| crystal | space group | case | method | remark | net magnetic moment [μB per atom] |
|---|---|---|---|---|---|
| MnCd2 | P4/mmm, tetragonal | - | PBEsol+SOC | not the ground state | 1.14 |
| Ti2FeIr2CuGa2 | P-4m2, tetragonal | ε_biax = -0.5% in the (001) plane | AM05 | - | 0.09 |
| ScInGaTiO6 | R3, rhombohedral | in the ScInGaCrO6 lattice | mBEEF | - | 0.10 |
| Sr4Cr3O10 | I4/mmm, tetragonal | ε_biax = +0.8% in the (001) plane | DFT (r2SCAN) | not the ground state | 0.35 |
| CoNi3Cu4 | Cmm2 | - | DFT (PBEsol) | - | 0.32 |
| Fe4C2AsSe | P-6m2, hexagonal | - | optB86b-vdW | - | 0.50 |
| Nb2MoVS8 | Pmm2, orthorhombic | - | rVV10 | - | 0.15 |
| FeCo2Ir2ZnGa2 | P-4m2 | - | DFT (PBEsol) | - | 0.58 |